Computed values

crystal	symmetry	system	observed	theory	remark	result
tetragonal intermetallic Fe2NiBe2Ga	P4/mmm	-	-	r2SCAN	-	density 6.86 g/cm³; energy above competing phases 70 meV/atom; cohesive energy 4.28 eV/atom; states at Fermi level 0.42 per eV per atom
ScHf2ZrOs4	I4/mmm	-	-	r2SCAN	-	net moment 0.00 μB/atom
Ba4CaSb3O12	Im-3m	-	-	r2SCAN	-	bulk modulus 132 GPa
rhombohedral iridium gallium silicide (IrGaSi6)	R-3m	-	-	r2SCAN	-	shear modulus 55 GPa; Young's modulus 141 GPa
NdOs2	P63/mmc	-	-	r2SCAN	-	shear modulus 39 GPa; Young's modulus 111 GPa
hexagonal tin tantalum telluride (SnTaTe2)	P-6m2	-	-	r2SCAN, intrinsic part, bands filled at 300 K	-	spin Hall conductivity in r2SCAN -79 ħ/e S/cm; spin Hall conductivity in r2SCAN with the spin along its own flow 87 ħ/e S/cm
hexagonal lutetium chloride (LuCl)	P-6m2	temperature: 300	-	Boltzmann equation in PET-MAD, on a structure that the potential relaxed and DFT didn't	-	mean width of the phonons, as a share of their frequency, at 300 K by the Boltzmann equation in a learned potential 14.49 %
monoclinic Ti8C3N2	C2/m	-	-	r2SCAN	-	density 4.74 g/cm³; energy above competing phases 17 meV/atom; cohesive energy 6.55 eV/atom; states at Fermi level 0.44 per eV per atom
monoclinic Tb3O4F	C2/m	-	-	HSE06	4f levels left out	calculated least direct gap 5.76 eV
cubic Au3AsS3	P-43m	-	-	r2SCAN+rVV10	-	calculated band gap 1.30 eV
cubic cobalt scandium telluride (CoScTe)	F-43m	-	-	PBEsol	-	bulk modulus 125 GPa
tetragonal zinc beryllium oxide (ZnBeO2)	I-42d	-	-	r2SCAN, Reuss's bound at 300 K	-	Reuss bulk modulus at 300 K by r2SCAN 173.8 GPa
cubic zinc oxide (ZnO)	F-43m	temperature: 300, grain: 20	ZnO (P63mc): thermal conductivity 54 W/(m K) (single crystal, along c, 300 K)	HSE06	-	lattice thermal conductivity along c at 300 K by the Boltzmann equation in HSE06 59.90 W/(m K)
triclinic barium silver phosphide (Ba8AgP5)	P1	-	-	r2SCAN+rVV10	-	shear modulus 19 GPa; Young's modulus 48 GPa
Pt3B2	R-3c	spin-orbit: if heavy	-	the Boltzmann equation for a metal (on r2SCAN's electron-phonon coupling, with PBEsol's spin-orbit correction)	-	phonon-limited resistivity at 300 K in r2SCAN, with any correction for spin-orbit coupling 11.60 μΩ cm; phonon-limited resistivity at 300 K along the best direction in r2SCAN, with any correction for spin-orbit coupling 10.06 μΩ cm; ratio of the highest to the lowest resistivity by direction in r2SCAN, with any correction for spin-orbit coupling 1.25; mean free path of electrons at 300 K in r2SCAN, with any correction for spin-orbit coupling 18.1 nm; Drude lifetime of the electrons at 300 K 18.7 fs; resistivity at 300 K of a square wire 8 nm wide in r2SCAN, with any correction for spin-orbit coupling 32.6 μΩ cm
K2NaSb	F-43m	-	-	r2SCAN+rVV10	-	energy of formation -0.56 eV/atom